Computed values

Within transition-state theory on r²SCAN+rVV10, (dimethylamino)trimethylsilane adsorbed on bare WC(0001), ending in W (0.88 nm² cell) (remark: not checked against measurements; a lower, reacted state exists) is found to have an Arrhenius E_des for intact molecular desorption at 250 °C of 1.26 eV, a log10(ν_des / s⁻¹) for desorption of the intact molecule at 250 °C of 19.2, a log10(k_des/s⁻¹) for molecular desorption at 150 °C of 4.2, a log10(k_des/s⁻¹) for molecular desorption at 250 °C of 7.1, a log10(k_des/s⁻¹) for molecular desorption at 350 °C of 9.0 and a log10(k_des/s⁻¹) for molecular desorption at 450 °C of 10.4.